DFT results

Calculations on Pd₄₀Sc₇SiSn₈ in I4/mmm (no spin) with r2SCAN yield a theoretical electronic band gap of 0.0 eV.
With r2SCAN, we obtain for Fe6GaGe in Fm-3m a bulk modulus of 155 GPa.
With r2SCAN, we obtain for As₄Ni₃U₃ in I4̄3d a formation energy per atom of -0.8 eV per atom.
With r2SCAN, we obtain for SbTiZn in P4/nmm a V/N of 19 Å^3/atom.